Calculated properties

Task: estimate the HSE06 result for Sn on Ga's site next to a vacancy of Ga in zinc-blende GaAs [F-43m] (charge -1, spin 1/2, about C1 symmetry, nucleus: As with 3 Ga at 2.45 to 2.46 Å, with the most spin) (remark: probably depends on the cell's size; sensitive to the k-mesh; the isotropic part lacks core polarization; in a test radical the isotropic part was over 25% off the all-electron value).
Answer: principal HFCC A(⁷⁵As), smallest in magnitude 242 MHz, intermediate-magnitude principal value of the ⁷⁵As hyperfine tensor 244 MHz and largest-magnitude principal value of the ⁷⁵As hyperfine tensor 710 MHz